Calculated properties

[hybrid DFT (HSE06)] GaOs2ReGe4 in Pnn2: theoretical lowest direct bandgap = 1.39 eV
[hybrid DFT (HSE06)] TiP2O7 (titanium(IV) pyrophosphate) in Fdd2: theoretical lowest direct bandgap = 5.84 eV
[hybrid DFT (HSE06)] Ta2SnO6 in Pnma: theoretical lowest direct bandgap = 3.10 eV, theoretical band gap with SOC = 2.87 eV
[hybrid DFT (HSE06)] Ga2Te3 (digallium tritelluride) in Imm2: theoretical lowest direct bandgap = 1.18 eV, theoretical band gap with SOC = 0.93 eV; vs lab value: Ga2Te3 (defect zincblende, F-43m): band gap 1.35 eV
[hybrid DFT (HSE06)] YTa7O19 (yttrium heptatantalate) in P-6c2: theoretical lowest direct bandgap = 4.87 eV, crystal density = 8.32 g/cm3, energy relative to competing phases = -4 meV per atom
[hybrid DFT (HSE06)] CsB3Se5 in P2_12_12_1: theoretical lowest direct bandgap = 2.69 eV
[hybrid DFT (HSE06)] Zn2AsBr in I-42d: theoretical lowest direct bandgap = 2.30 eV
[hybrid DFT (HSE06)] Ge4MoO11 in P-1: theoretical lowest direct bandgap = 3.32 eV, theoretical band gap with SOC = 3.27 eV